Within HSE06 ΔSCF on r2SCAN+rVV10 geometries, a surface Si atom (bonded to 3 Si, and to Co of the adsorbate; 0.2 Å below the adsorbate-free surface's top heavy atom) beside intact adsorbed CoCp(CO)2 on bare Si(100) slab with p(2×2) dimer buckling (adsorbate coverage of 0.85 per nm²) (remark: its lab check passed, but had no case like this; partly dissociated, with a bond stretched by over 18%) is found to have an EB(Si 2p3/2) (adsorbate-free surface E_vac = 0, calibrated to one experimental line) of 103.96 eV and a ΔBE(Si 2p3/2) vs. the substrate peak of -0.34 eV.

A Si atom (in a molecule with no bond to the surface; bonded to 3 Cl and Si; one of 2 alike) of intact adsorbed Si2Cl6 on amorphous SiO₂ surface with OH at an areal density of 4.1 nm⁻² (adsorbate coverage of 0.69 per nm²) was studied in PBEsol ΔSCF on r2SCAN+rVV10 geometries (remark: its lab check passed, but had no case like this; one small patch, and a learned potential made the glass; the surface is metastable, as it has a lower form), where its EB(Si 2p3/2) (adsorbate-free surface E_vac = 0, calibrated to one experimental line) equals 108.45 eV and its ΔBE(Si 2p3/2) vs. the substrate peak equals -0.14 eV.